Computed values

ωB97X-D3(BJ) run on transition state for gas-phase ligand exchange between Ti(CH₃)Cl₃ and Zn(C₂H₅)₂ to give Ti(C₂H₅)Cl₃ and Zn(C₂H₅)(CH₃), singlet path finished: d(Zn–C) of the forming bond = 2.05 Å, MBO(Zn···C) for the bond being formed = 0.66